With rev-vdW-DF2, we obtain for the elementary step CHOH* → CH* + OH* over silicon-terminated ZrSi₂(021) indexed with c < a < b a carbon-oxygen distance in the activated complex (bond being broken) of 2.07 angstrom, a TS imaginary mode frequency with a frozen slab (absolute value) of 319 cm⁻¹, a Q_ads^TS (Bader, net) of -1.57 e and a ΔE_ZPE‡ for the forward reaction of -0.09 eV.

Calculations on the reaction CH2OH* → CH2* + OH* on Si-terminated NiSi2(111) with rev-vdW-DF2 yield a carbon-oxygen distance in the activated complex (bond being broken) of 1.89 angstrom, a TS imaginary mode frequency with a frozen slab (absolute value) of 460 cm⁻¹, a Q_ads^TS (Bader, net) of -1.02 e and a ΔE_ZPE‡ for the forward reaction of -0.08 eV.

With rev-vdW-DF2, we obtain for the bond scission of adsorbed CH₃CO that gives CH₃C* and O* on molybdenum (110) a carbon-oxygen distance in the activated complex (bond being broken) of 1.76 angstrom, a TS imaginary mode frequency with a frozen slab (absolute value) of 423 cm⁻¹, a Q_ads^TS (Bader, net) of -1.32 e and a ΔE_ZPE‡ for the forward reaction of -0.04 eV.

With rev-vdW-DF2, we obtain for the reaction cyclo[C(CH(CH3)2)CHCHC(CH3)(O)CHCH]* → cymene* + O* on Ru(10-15) (cymene: p-cymene) a carbon-oxygen distance in the activated complex (bond being broken) of 1.76 angstrom, a TS imaginary mode frequency with a frozen slab (absolute value) of 289 cm⁻¹, a Q_ads^TS (Bader, net) of -0.88 e and a ΔE_ZPE‡ for the forward reaction of 0.00 eV.

With rev-vdW-DF2, we obtain for COH* → OH* + C* on Si/Ti-terminated Ti₅Si₃(0001) (remark: the program warned about an electronic state) a carbon-oxygen distance in the activated complex (bond being broken) of 1.91 angstrom, a TS imaginary mode frequency with a frozen slab (absolute value) of 421 cm⁻¹ and a ΔE_ZPE‡ for the forward reaction of -0.07 eV.

With rev-vdW-DF2, we obtain for HCO* dissociation to CH* + O* over ε-TaN(101̄1) with N termination a carbon-oxygen distance in the activated complex (bond being broken) of 2.01 angstrom, a TS imaginary mode frequency with a frozen slab (absolute value) of 483 cm⁻¹, a Q_ads^TS (Bader, net) of -1.71 e and a ΔE_ZPE‡ for the forward reaction of -0.08 eV.

Calculations on CH₃O* → CH₃* + O* on Al/Ir-terminated IrAl(110) with rev-vdW-DF2 yield a carbon-oxygen distance in the activated complex (bond being broken) of 2.02 angstrom, a TS imaginary mode frequency with a frozen slab (absolute value) of 566 cm⁻¹, a Q_ads^TS (Bader, net) of -1.10 e and a ΔE_ZPE‡ for the forward reaction of -0.11 eV.

With rev-vdW-DF2, we obtain for the bond scission of adsorbed CH₂CHCH₂O that gives CH₂CHCH₂* and O* on cobalt (0001) a carbon-oxygen distance in the activated complex (bond being broken) of 1.93 angstrom, a TS imaginary mode frequency with a frozen slab (absolute value) of 443 cm⁻¹, a Q_ads^TS (Bader, net) of -1.03 e and a ΔE_ZPE‡ for the forward reaction of -0.07 eV.

Calculations on the bond scission of adsorbed CH₂C(O)N that gives CH₂CN* and O* on copper (111) with rev-vdW-DF2 yield a carbon-oxygen distance in the activated complex (bond being broken) of 1.89 angstrom, a TS imaginary mode frequency with a frozen slab (absolute value) of 354 cm⁻¹, a Q_ads^TS (Bader, net) of -1.40 e and a ΔE_ZPE‡ for the forward reaction of -0.08 eV.

Calculations on the reaction HCHO* → CH2* + O* on Si-terminated NbSi2(10-12) with rev-vdW-DF2 (remark: the surface itself rearranges) yield a carbon-oxygen distance in the activated complex (bond being broken) of 1.77 angstrom, a TS imaginary mode frequency with a frozen slab (absolute value) of 499 cm⁻¹, a Q_ads^TS (Bader, net) of -1.44 e and a ΔE_ZPE‡ for the forward reaction of -0.11 eV.

With rev-vdW-DF2, we obtain for the reaction CH3CCHC(CH2)O* → CH3CCHCCH2* + O* on Al/Co-terminated CoAl(110) a carbon-oxygen distance in the activated complex (bond being broken) of 1.75 angstrom, a TS imaginary mode frequency with a frozen slab (absolute value) of 420 cm⁻¹, a Q_ads^TS (Bader, net) of -2.16 e and a ΔE_ZPE‡ for the forward reaction of -0.10 eV.

With rev-vdW-DF2, we obtain for loss of one O atom from adsorbed CH₃O to the surface, forming CH₃* and O*, on Al-terminated Al₃Ta(110) (remark: a structure isn't fully relaxed) a carbon-oxygen distance in the activated complex (bond being broken) of 2.21 angstrom, a TS imaginary mode frequency with a frozen slab (absolute value) of 340 cm⁻¹, a Q_ads^TS (Bader, net) of -1.53 e and a ΔE_ZPE‡ for the forward reaction of -0.14 eV.